First-principles data

* Pr2Cu2Ge3 (Cmcm, #63): r²SCAN (remark: 4f moments left out) magnetic moment 0.0 μB per atom
* Ga2Te3 (Cc, #9): full matrix elements in PBEsol, on HSE06's bands hole mobility from full matrix elements 230 cm²/(V s)
* Ti4MoTe4 (I4/m, #87), spin-restricted: r²SCAN+rVV10 formation energy -0.7 eV per atom
* ordered ZnTe0.5S0.5 (Cm, #8): r²SCAN's bands fitted to HSE06's (with spin-orbit coupling) band gap of the bands used, in HSE06 with spin-orbit coupling 2.01 eV